Simulation summary

GaMe3 adsorbed on Si(100)-(2×1), with one OH and one H on each dimer, and every OH on the same side of the row, coverage 0.85 per nm², intact
functional: r2SCAN+rVV10
remark: not checked against measurements
E_slab+ads − E_slab − E_ads,free: -0.90 eV

bcc Mo(110) / Mo-terminated W5Si3-type Mo5Si3(110) junction, stack order bottom → top, 18:4 coincidence-lattice match, strained by at most 1.8%, twist angle 7° between consecutive crystals' close-packed rows
functional: r2SCAN
remark: an idealized interface
Mo–Mo5Si3 interlayer spacing (Mo bottom, Mo5Si3 top): 2.43 Å
nearest-neighbor Mo-Si separation between the lower Mo and the upper Mo5Si3: 2.59 Å
shortest Mo-Mo distance (between the lower Mo and the upper Mo5Si3): 2.36 Å

a-Al2O3 with an OH site density of 7.2 sites/nm², MoO2Cl2 adsorbed on a full inhibitor layer of 1,2,4-triazole (bound by triazole + OH* → C2H2N3* + H2O; 2.7 per nm²), less one molecule per cell,, 10 Pa gas pressure, 1.11 nm² cell
functional: transition-state theory on optB88-vdW//r2SCAN+rVV10
remark: not checked against measurements; one patch of a glass that a learned potential made; the slab has a lower form; with estimated vibrations
log10 θ_mol,eq (fractional, non-reactive) at 400 °C: -1.9

dissociative attachment process e + PbOCl2 → O⁻ + PbCl2 in the gas phase
functional: ωB97M-V//ωB97X-D3(BJ)
remark: not checked against measurements
thermodynamic energy threshold E_thr at 0 K: -0.65 eV

Cu (copper) (Fm-3m), r²SCAN geometry
functional: r2SCAN
ρ₀ × λ, isotropic constant electron mean free path: 6.57 ×10⁻¹⁶ Ω m²

Si3Ge (P-4m2) with In on 1.04% of the Si sites (3.8×10²⁰ cm⁻³), ordered alloy, periodic array of neutral dopants, site beside 2 Si and 2 Ge, at the undoped r2SCAN lattice, site symmetry mm2, no spin-orbit coupling
functional: LAK on r2SCAN geometries
remark: the same calculation in HSE06 missed its lab check; another form is close in energy, and other methods may prefer it
calculated Eg(doped) − Eg(undoped), taken between host-like band edges: -0.125 eV

a-InGaZnO4 (low density, 5.53 g/cc), Ga atom (bonded to 4 O; 3.08 Å from the defect) at interstitial H (charge -1; as H on metal; nearest metals Zn at 1.6 Å, Zn at 2.0 Å, Zn at 2.6 Å, Ga at 3.1 Å and Ga at 3.2 Å)
functional: r2SCAN
remark: not checked against measurements; a learned potential made the glass; usually not the lowest form at this charge; without the cell's charged background, about 0.2 eV higher per unit of positive charge; with the core hole its sign may differ
initial-state Ga 1s core-level binding energy shift relative to the Ga average in the defect-free film: -0.07 eV
change in the atom's initial-state Ga 1s binding energy on introducing the defect: -0.04 eV

gas-phase reaction GeH4 + HI → GeH3I + H2
functional: ωB97M-V//ωB97X-D3(BJ)
Eckart tunnelling factor κ at 100 °C for the highest TS: 1.8
Eckart tunnelling factor κ at 200 °C for the highest TS: 1.4
Eckart tunnelling factor κ at 300 °C for the highest TS: 1.3
Eckart tunnelling factor κ at 400 °C for the highest TS: 1.2

gas-phase reaction cyclo[C(C(CH2)(CH3))CHCHC(CH3)CHCH] → cyclo[C(C(CH2)(CH3))CHCHC(CH2)CHCH] + H
functional: a collision-limit estimate on ωB97M(2)//PBE0-D3(BJ) with Lindemann falloff
remark: not checked against measurements
upper bound on the rate constant as log10(k/s⁻¹), 300 °C, 100 Pa N2: -18.1

amorphous In-Ga-Zn oxide (In:Ga:Zn = 3:1:1), In atom (bonded to 6 O; 3.96 Å from the defect) at interstitial H (charge -1; as H on metal; nearest metals Zn at 1.7 Å, In at 1.9 Å, Zn at 2.5 Å, Ga at 3.0 Å and In at 3.1 Å)
functional: LAK on r2SCAN geometries
remark: such values missed their lab check, which had only other elements; a learned potential made the glass; usually not the lowest form at this charge
¹¹⁵In quadrupolar coupling constant C_Q: -177 MHz

bond cleavage in N2H4* yielding NH2NH* and H* on the (0001) facet of Ru after preadsorption of 1.3 C5H4Et per nm², cell cross-section 1.59 nm^2
functional: r2SCAN+rVV10//rev-vdW-DF2
remark: the same calculation in rev-vdW-DF2 missed its lab check on clean surfaces' barriers; the clean surface's cell may differ in width
change in apparent activation energy relative to the clean surface, both measured from the gas phase: 0.31 eV

In-Ga-Zn oxide (amorphous, 10:1:1 metal atomic ratio), In atom (bonded to 5 O and 1 H; to 6 O without the defect; 2.19 Å from the defect) at interstitial H (charge -1; as H on metal; nearest metals In at 1.9 Å, In at 2.2 Å, In at 2.6 Å, In at 3.2 Å and In at 3.3 Å)
functional: HSE06 on r2SCAN geometries
remark: such values missed their lab check, which had only other elements; a learned potential made the glass; usually not the lowest form at this charge
¹¹⁵In quadrupolar coupling constant C_Q: -269 MHz

In-Ga-Zn oxide (amorphous, 4:2:3 metal atomic ratio), O atom (of a hydroxyl; neighbours In at 2.20 Å (which has 5 O), In at 2.23 Å (6 O), Zn at 2.31 Å (3 O); H at 0.981 Å; 0.98 Å from the defect) at interstitial H (charge -1; as a hydroxyl; nearest metals Zn at 2.6 Å, In at 2.6 Å, In at 2.7 Å, Ga at 2.8 Å and Ga at 3.1 Å)
functional: HSE06 ΔSCF on r2SCAN geometries
remark: a learned potential made the glass; it may ionize in a larger cell; metals trap two of the electrons, and in HSE06 such forms are almost never as stable as charge +1; without the cell's charged background, about 0.2 eV higher per unit of positive charge
core-electron binding energy shift ΔCEBE of O 1s from the O mean in the defect-free film: 1.41 eV

cubic diindium trioxide, C–vacancy defect pair (C_O–V_O), charge +1, spin 1/2, about C1 symmetry, nucleus: C with 4 In at 2.11 to 2.45 Å, part of the defect and with the most spin
functional: r2SCAN on HSE06 geometries
remark: this charge is never the stable one
local spin population from Voronoi analysis: 0.729 electrons

TiN (100), bare, reaction [C2H3O2]* + Hf(NMe2)4 → NMe2* + [C2H3O2]Hf(NMe2)3* (Hf(NMe2)4 = tetrakis(dimethylamido)hafnium) at a full inhibitor layer of acetic acid (bound by AcOH → C2H3O2* + ½ H2; 5.6 per nm²), less one molecule per cell,, simulation cell cross-section 1.78 nm²
functional: r2SCAN+rVV10
remark: not checked against measurements; its electronic state is in doubt
energy barrier with respect to the adsorbed state: 0.91 eV

Rh (elemental rhodium) (Fm-3m), unsupported (110) film with a thickness of 0.67 nm, made, d = 5 ML, current parallel to [1-10], T = 300 K
functional: r2SCAN
remark: not checked against measurements; magnetic here, unlike the bulk, perhaps spuriously; functionals differ widely on its moments
width-normalized ballistic conductance at ΔEF = -0.2 eV: 15.3 G₀/nm
width-normalized ballistic conductance at ΔEF = -0.1 eV: 14.4 G₀/nm
width-normalized ballistic conductance at ΔEF = +0.1 eV: 13.6 G₀/nm
width-normalized ballistic conductance at ΔEF = +0.2 eV: 14.6 G₀/nm

romarchite (tin(II) oxide), vacancy–vacancy defect pair (V_O–V_O), charge 0, atom: O with 4 Sn at 2.21 to 2.26 Å, 2.6 Å from the defect
functional: PBEsol ΔSCF on r2SCAN geometries
remark: such values missed their lab check
EB(O 1s) − EB(O 1s, perfect crystal): -0.01 eV

pristine rutile TiO2(110), etch step *Ti + *OH + HCl(g) → *Ti-Cl + H2O(g) (HCl turning OH into H2O; once the site has reacted with 1 HCl), 1.15 nm^2 surface supercell
functional: ωB97M-V//r2SCAN+rVV10
remark: not checked against measurements; a better way to the gas may need less; no saddle was found; sensitive to the slab's thickness
overall activation energy with desorption included, taken as the largest climb from any state to a later one: 1.95 eV

N2O on hydroxylated monoclinic HfO2(-111) with 2.3 terminal and 2.3 bridging OH per nm², undissociated, 0.76 molecules/nm²
functional: r2SCAN+rVV10
remark: not checked against measurements
E_slab+ads − E_slab − E_ads,free: -0.62 eV

loss of one H atom from adsorbed AlH2Cl to the surface, forming AlHCl* and H*, on Al-terminated Al3Ti(110)
functional: r2SCAN+rVV10//rev-vdW-DF2
remark: this method puts whole depositions too far uphill
reaction energy at infinite separation of the adsorbed species: 0.05 eV

Ta (Im-3m), in shear on (110) along [1-10], other stresses relaxed
functional: r2SCAN
remark: this method missed its lab check; the functionals may not fail in the same way
theoretical shear strength at the first true-stress peak: 4.72 GPa
ratio of ideal shear strength to shear modulus: 0.094

Ti adsorbed on free-standing monolayer 1T-ZrSe2
functional: HSE06
remark: a further charge may be stable; a charge is only barely stable
upper limit of the stable charge-state range: 2 e
most negative thermodynamically stable charge: -1 e

an isolated pair of neutral He and Sc atoms, lowest electronic state found
functional: scalar-relativistic r2SCAN
energy separation of the two lowest-lying electronic configurations found at an internuclear distance of 0.8 Å: 0.02 eV
energy separation of the two lowest-lying electronic configurations found at an internuclear distance of 0.9 Å: 0.07 eV
energy separation of the two lowest-lying electronic configurations found at an internuclear distance of 1 Å: 0.08 eV
energy separation of the two lowest-lying electronic configurations found at an internuclear distance of 1.1 Å: 0.09 eV
energy separation of the two lowest-lying electronic configurations found at an internuclear distance of 1.2 Å: 0.09 eV
energy separation of the two lowest-lying electronic configurations found at an internuclear distance of 1.3 Å: 0.11 eV

the reaction Mo(N(CH3)2)4* + O* → Mo(CH3NCH2)(N(CH3)2)3* + OH* on Mo(110) precovered with 9.1 O per nm², 1.75 nm² cell
functional: optB88-vdW//rev-vdW-DF2
remark: the same calculation in rev-vdW-DF2 missed its lab check on clean surfaces' barriers
activation energy relative to the separately adsorbed reactants: 1.23 eV